{"compound": "heavily doped AlAs (F-43m) with 1.56% substitution of As by Se ([Se] = 3.4×10²⁰ cm⁻³)", "system": "periodic charge-neutral doping, pristine r2SCAN lattice constants, SOC not included", "method": "LAK on r2SCAN geometries", "remark": "the same calculation in HSE06 missed its lab check", "theoretical carrier-induced bandgap shift at matched electron density (undoped host, uniform neutralising background) [eV]": 0.000, "optical effective mass for the same electron doping modelled by a uniform neutralising background instead of dopants [m_e]": 0.404, "unscreened Drude plasma energy with the dopants replaced by jellium at the same free-electron density [eV]": 1.08}
{"compound": "α-Ga2O3 (R-3c) with Ge on 3.12% of the Ga sites (1.3×10²¹ cm⁻³)", "system": "periodic array of neutral dopants, at the undoped r2SCAN lattice, no spin-orbit coupling", "method": "HSE06 on r2SCAN geometries", "remark": "this method missed its lab check", "theoretical carrier-induced bandgap shift at matched electron density (undoped host, uniform neutralising background) [eV]": -0.138, "optical effective mass for the same electron doping modelled by a uniform neutralising background instead of dopants [m_e]": 0.411, "unscreened Drude plasma energy with the dopants replaced by jellium at the same free-electron density [eV]": 2.08}
{"compound": "α-Ga2O3 (R-3c) with F on 4.17% of the O sites (2.6×10²¹ cm⁻³)", "system": "periodic array of neutral dopants, at the undoped r2SCAN lattice, no spin-orbit coupling", "method": "TASK on r2SCAN geometries", "remark": "the same calculation in HSE06 missed its lab check", "theoretical carrier-induced bandgap shift at matched electron density (undoped host, uniform neutralising background) [eV]": -0.072, "optical effective mass for the same electron doping modelled by a uniform neutralising background instead of dopants [m_e]": 0.537, "unscreened Drude plasma energy with the dopants replaced by jellium at the same free-electron density [eV]": 2.58}